DFT results

- HgSn₃TeSe₃ [No. 38]: r2SCAN formation energy from the elements -0.3 eV per atom
- NiAg₂Cu₂Ir₂ [No. 1], P1 atomic arrangement with 46% mixed pairs: r2SCAN formation energy from the elements 0.3 eV per atom
- CaY₃Al₈ [No. 160]: AM05 (remark: doubtful: it includes the strain energy of another functional's geometry) formation energy from the elements -0.5 eV per atom
- Zr6RuCd2 [P-62m]: LDA formation energy from the elements -0.2 eV per atom
- MgPb₃Se₂Te₂ [No. 35]: PET-MAD-S 1.6 (machine-learned potential) formation energy from the elements -0.7 eV per atom
- Ti8Co3Cu [C222]: PBEsol formation energy from the elements -0.2 eV per atom
- Mg₂PtO₄ [No. 65]: RPA@r2SCAN formation energy from the elements -2.0 eV per atom
- Sr₂Cu₂MgO₂Se₂ [No. 139]: MACE-MPA-0 (machine-learned potential) formation energy from the elements -1.7 eV per atom
- Sc₃Ag₂Si₄ [No. 12]: PBEsol formation energy from the elements -0.6 eV per atom
- Pt5Au [Cmmm]: r2SCAN formation energy from the elements 0.0 eV per atom
- silver aluminium diselenide (AgAlSe₂) [No. 84]: HSE06 formation energy from the elements -0.7 eV per atom
- RbKNaSb [No. 186]: SOGGA formation energy from the elements -0.4 eV per atom
- C6H6Al2F2O4 [P-1]: r2SCAN+D3(BJ) formation energy from the elements -1.1 eV per atom
- Pd₆NiAl₂ [No. 69]: PBEsol formation energy from the elements -0.6 eV per atom
- HgCd₃Se₂Te₂ [No. 156]: PBEsol formation energy from the elements -0.4 eV per atom
- Sn3Si4C3 [R3m]: SCAN+rVV10 (remark: doubtful: it includes the strain energy of another functional's geometry) formation energy from the elements 0.6 eV per atom
- PtPd3Ni2Si3 [Amm2]: vdW-DF2 (remark: doubtful: it includes the strain energy of another functional's geometry) formation energy from the elements -0.3 eV per atom
- Ti₃Re₈Al [No. 156]: LAK (remark: doubtful: it includes the strain energy of another functional's geometry) formation energy from the elements -0.3 eV per atom
- Fe₆Cu₃PdNi₂ [No. 123]: PBEsol formation energy from the elements 0.1 eV per atom
- Sc2NbSb [P4/mmm]: r2SCAN formation energy from the elements -0.4 eV per atom
- MgGeH₆ [No. 148]: RPA@r2SCAN (remark: doubtful: it includes the strain energy of another functional's geometry) formation energy from the elements 0.2 eV per atom
- YSc2Al2N5 [I4/mmm]: PBEsol formation energy from the elements -1.5 eV per atom
- Lu₂TaNbO₈ [No. 2]: MS-PBEl (remark: doubtful: it includes the strain energy of another functional's geometry) formation energy from the elements -3.1 eV per atom
- SrZrIrAl [F-43m]: PBEsol formation energy from the elements -0.2 eV per atom
- copper aluminium disulphide (CuAlS₂) [No. 84]: r2SCAN+D3(BJ) formation energy from the elements -0.8 eV per atom
- Mo2W5 [R-3m]: HSE06 formation energy from the elements 0.0 eV per atom
- C₇Si [No. 115]: LDA (remark: doubtful: it includes the strain energy of another functional's geometry) formation energy from the elements 0.3 eV per atom
- SnGeSi6 [C2], C2 order: PET-OMat-S (machine-learned potential) formation energy from the elements 0.1 eV per atom
- AuAg [No. 129]: WC (remark: doubtful: it includes the strain energy of another functional's geometry) formation energy from the elements 0.0 eV per atom; vs expt.: Ag0.5Au0.5 (alloy, Fm-3m): formation enthalpy -0.95 kcal/mol (solid solution)
- SrTiH₄ [No. 166]: HSE06 formation energy from the elements -0.3 eV per atom
- W₃Te₄ [No. 176]: rMS-RPBEl (remark: doubtful: it includes the strain energy of another functional's geometry) formation energy from the elements 0.3 eV per atom
- Cu₄Cd₃GeBi₄ [No. 215]: PET-OMAD-S (machine-learned potential) formation energy from the elements 0.1 eV per atom